Calculated properties

Calculations on Ru(C<sub>6</sub>H<sub>6</sub>) + PH<sub>3</sub> → RuH(C<sub>6</sub>H<sub>6</sub>)(PH<sub>2</sub>) (gas phase, oxidative addition) with ωB97X-D3(BJ) yield a Ru Hirshfeld charge (product) of 0.17 e.